Calculated properties

Si(001)-2×1 surface without adsorbates, band of the rock of SiH2 bonded to Si (mixed with the wag of SiH2 bonded to Si; one mode per cell) at the reacting site after the step Si2H6(g) → Si2H5* + H* (at the two atoms of one dimer (bare Si and bare Si)), 2.4 nm² cell by DFT-PBEsol (remark: not checked against measurements; the product may have lower forms) -> I_IR per cell (E ⊥ surface) 11 km/mol